We ran r²SCAN+rVV10 on a shorted BaTiO$_3$-based FeCAP (P4mm phase, (001) orientation) with Pt(001) electrodes (17 cation planes thick, ending in TiO2, at -3% biaxial strain, fcc Pt strained to fit the film, abrupt single-domain model, at the interface that the polarization points toward) (remark: not checked against measurements) and found that its height of the first electrode layer above the film's outermost cations is 2.01 angstrom, its electrode rumpling (first atomic layer) is 0.00 angstrom, its Bader charge per unit area of the electrode half nearer the interface is -1.09 e/nm², its mean Bader charge q$_{Bader}$ of the film's outermost O is -1.16 e and its greatest out-of-plane protrusion of the film's O atoms past its interfacial cation layer is -0.27 angstrom.